Relaxed structures from a DFT study of the aqueous equilibrium [TeO(H3SiO4)(OH)4]⁻ ⇌ [TeO2(H3SiO4)(OH)3]²⁻ + H⁺; ligand, in any protonation state: silicate

They can include metastable forms and fragments. Learned potentials proposed many of the starting structures.

A dissolved species (6 H, 9 O, 1 Si and 1 Te atoms, charge -2, singlet), relaxed in B3LYP-D4 in a continuum of water:
17
pbc="F F F"
Te -0.472 0.825 -0.894
O 0.686 0.504 0.792
Si 0.734 -0.923 1.579
O 1.416 -2.047 0.583
O 1.603 -0.867 2.967
O -0.784 -1.34 2.04
O 0.859 1.941 -1.59
O -1.798 -0.323 -0.201
O -1.567 1.126 -2.572
O -1.375 2.364 0.065
O 0.419 -0.841 -1.722
H 1.195 -1.835 -0.355
H 2.568 -0.818 2.901
H -1.383 -1.024 1.3
H -2.386 0.61 -2.483
H -0.873 3.171 -0.141
H 1.158 -0.523 -2.269

A dissolved species (4 H, 8 O, 1 Si and 1 Te atoms, charge -2, singlet), relaxed in B3LYP-D4 in a continuum of water:
14
pbc="F F F"
Te 0.514 0.297 1.499
O -0.63 -0.99 0.289
Si -0.696 -0.74 -1.316
O 0.826 -0.863 -1.931
O -1.357 0.749 -1.575
O -1.568 -1.853 -2.145
O 1.599 1.475 2.754
O -0.5 1.732 0.869
O -0.008 -0.709 2.959
O 2.008 -0.123 0.46
H 1.471 -0.643 -1.21
H -1.18 1.313 -0.779
H -2.534 -1.799 -2.102
H 2.057 2.153 2.228

A dissolved species (6 H, 9 O, 1 Si and 1 Te atoms, charge -2, singlet), relaxed in B3LYP-D4 in a continuum of water:
17
pbc="F F F"
Te -1.029 -0.347 1.043
O -0.435 -0.707 -0.843
Si 1.059 -0.324 -1.464
O 1.92 0.431 -0.366
O 1.638 -1.785 -1.995
O 0.837 0.535 -2.873
O -2.7 0.485 0.314
O 0.753 -0.98 1.712
O -0.235 1.495 0.875
O -1.537 0.205 2.903
O -1.872 -1.984 1.251
H 0.662 1.482 -2.768
H 2.465 -1.769 -2.497
H 1.423 -0.541 1.124
H -1.118 1.061 3.095
H 0.658 1.349 0.449
H -2.49 1.394 0.039

A dissolved species (6 H, 9 O, 1 Si and 1 Te atoms, charge -2, singlet), relaxed in B3LYP-D4 in a continuum of water:
17
pbc="F F F"
Te -1.111 -0.289 -0.274
O 0.449 0.23 0.974
Si 1.966 0.266 0.362
O 2.33 -1.247 -0.168
O 2.013 1.388 -0.837
O 3.091 0.75 1.449
O -2.823 -0.767 -1.236
O -0.189 -1.843 -0.827
O -1.869 -1.345 1.262
O -2.13 1.197 0.673
O -0.527 0.921 -1.609
H 3.386 0.111 2.114
H 1.466 -1.665 -0.47
H 1.112 1.379 -1.278
H -1.952 2.012 0.174
H -2.424 -0.756 1.801
H -2.79 -0.341 -2.109

A dissolved species with 12 outer waters (30 H, 21 O, 1 Si and 1 Te atoms, charge -2, singlet), relaxed in B3LYP-D4 in a continuum of water:
53
pbc="F F F"
Te -1.08 -0.155 -0.013
O 0.701 0.081 0.956
Si 2.232 -0.054 0.388
O 2.199 -0.922 -1.004
O 2.889 1.425 0.164
O 3.176 -0.866 1.452
O -2.945 -0.386 -0.734
O -0.329 -1.499 -1.137
O -1.45 -1.555 1.354
O -1.877 1.081 1.369
O -0.732 1.338 -1.122
H 3.322 -0.42 2.333
H 1.253 -1.24 -1.193
H 2.238 2.151 -0.026
H -1.883 1.977 0.992
H -2.134 -1.251 1.993
H -2.894 -0.953 -1.543
O 0.472 3.783 2.434
H 1.174 4.404 2.677
H 0.61 3.607 1.469
O -3.513 -0.419 3.019
H -4.179 -0.69 2.346
H -3.065 0.342 2.595
O 2.089 -3.453 1.995
H 2.49 -2.575 1.829
H 1.46 -3.585 1.248
O 0.29 -3.875 -0.097
H 0.023 -2.983 -0.461
H 0.747 -4.314 -0.829
O -1.583 -0.427 -5.015
H -1.058 -0.911 -5.67
H -0.927 0.151 -4.535
O -5.027 -1.191 0.821
H -4.286 -0.903 0.228
H -5.775 -0.625 0.583
O 0.087 1.18 -3.635
H -0.221 1.176 -2.683
H 1.024 0.885 -3.597
O 2.747 0.31 -3.39
H 2.63 -0.122 -2.51
H 3.326 1.068 -3.219
O 0.866 3.157 -0.209
H 0.907 3.864 -0.869
H 0.201 2.471 -0.561
O -2.292 -2.08 -2.882
H -1.481 -1.982 -2.319
H -2.094 -1.531 -3.676
O 3.318 0.411 3.812
H 2.401 0.796 3.777
H 3.915 1.174 3.785
O 0.75 1.224 3.477
H 0.614 0.742 2.63
H 0.675 2.168 3.204

A dissolved species with 12 outer waters (30 H, 21 O, 1 Si and 1 Te atoms, charge -2, singlet), relaxed in B3LYP-D4 in a continuum of water:
53
pbc="F F F"
Te -0.286 -0.297 0.674
O 0.307 -0.651 -1.177
Si 1.002 0.28 -2.374
O 1.749 1.513 -1.666
O 1.971 -0.742 -3.221
O -0.138 0.734 -3.465
O -2.086 0.25 -0.027
O 1.497 -0.764 1.404
O 0.319 1.616 0.488
O -0.89 0.237 2.503
O -0.909 -2.043 0.883
H -0.555 1.624 -3.324
H 2.687 -1.17 -2.681
H 2.221 -0.247 0.967
H -0.317 0.96 2.851
H 0.929 1.679 -0.331
H -2.145 1.224 -0.175
O 3.516 0.522 0.024
H 2.933 1.011 -0.633
H 4.109 1.179 0.417
O -1.844 2.997 -0.376
H -0.992 2.723 0.043
H -2.255 3.634 0.227
O 2.672 -3.72 -0.082
H 1.715 -3.798 -0.336
H 2.653 -3.359 0.818
O 0.039 -3.873 -0.767
H -0.355 -4.703 -0.46
H -0.34 -3.165 -0.164
O 3.892 -1.745 -1.57
H 3.926 -0.977 -0.958
H 3.46 -2.463 -1.044
O -2.874 -2.782 2.531
H -2.583 -2.394 3.383
H -2.141 -2.514 1.91
O -1.101 3.25 -3.046
H -1.447 3.235 -2.126
H -0.197 3.635 -2.953
O 0.902 2.37 3.039
H 1.743 1.995 3.339
H 0.903 2.244 2.062
O -1.669 -1.313 4.626
H -1.363 -0.746 3.876
H -2.284 -0.754 5.124
O 1.559 3.927 -2.693
H 1.719 4.555 -1.974
H 1.686 3.016 -2.285
O -3.026 -1.243 -2.156
H -2.664 -0.716 -1.407
H -3.766 -1.731 -1.768
O -4.35 -0.709 1.352
H -3.587 -0.32 0.874
H -3.946 -1.473 1.823
